bare (0001) β-Si$_3$N$_4$, C atom (in C10H29N5Ta; bonded to 3 H and N; C-N 1.51 Å; one of 2 alike) of reacted Ta(NMe2)5 (split into C8H23N4Ta (on N and Si), H (on N) and C2H6N (on Si)), surface concentration Γ = 0.67 nm⁻²; r2SCAN ΔSCF on r2SCAN+rVV10 geometries (remark: its lab check passed, but had no case like this; the surface is metastable, as it has a lower form; other products may be lower); BE(C 1s) relative to E$_{vac}$ of the surface prior to adsorption (single-line experimental calibration) 290.37 eV